HgSeTeZn(11-20) slab (R3m), d_slab = 6.5 Å / PET-MAD-S 1.6 (machine-learned potential) / surface energy: 0.30 J/m²
Cu2Pt(001) slab (I4/mmm), d_slab = 9.8 Å / PET-OMat-S (machine-learned potential) / surface energy: 1.64 J/m²